Simulation summary

Crystal & System & Method & Remark & ⁶⁷Zn quadrupolar coupling constant C_Q [MHz] \\
\hline
amorphous Ga-Zn oxide (Ga:Zn = 5:1) & Zn atom (bonded to 4 O; 3.20 Å from the defect) at an O vacancy holding two H (charge 0; as two H on metals; the missing O was bonded to 3 Ga; nearest metals Ga at 1.7 Å, Ga at 1.9 Å, Ga at 2.1 Å, Zn at 2.9 Å and Ga at 3.0 Å) & LAK on r²SCAN geometries & such values missed their lab check; a learned potential made the glass & -23.1 \\
amorphous Ga-Zn oxide (Ga:Zn = 1:5) & Zn atom (bonded to 4 O; 2.59 Å from the defect) at interstitial H (charge -1; as a hydroxyl; nearest metals Zn at 2.4 Å, Zn at 2.5 Å, Zn at 2.6 Å, Zn at 2.6 Å and Zn at 2.8 Å) & HSE06 on r²SCAN geometries & such values missed their lab check; a learned potential made the glass; it may ionize in a larger cell; metals trap two of the electrons, and in HSE06 such forms are almost never as stable as charge +1; includes a lasting rearrangement of the glass & 26.8 \\
amorphous indium-zinc oxide (1:3 In:Zn) & Zn atom (bonded to 4 O; 3.61 Å from the defect) at an O vacancy (charge +2; the missing O was bonded to 1 In and 3 Zn; nearest metals Zn at 2.1 Å, Zn at 2.1 Å, In at 2.5 Å, Zn at 2.8 Å and In at 3.3 Å) & HSE06 on r²SCAN geometries & such values missed their lab check; a learned potential made the glass & 26.6 \\
amorphous indium-zinc oxide (1:5 In:Zn) & Zn atom (bonded to 4 O at 1.94 to 2.06 Å), non-defective cell, melt-quench realization 3 & r²SCAN with semicore states & such values missed their lab check; a learned potential made the glass & 20.2 \\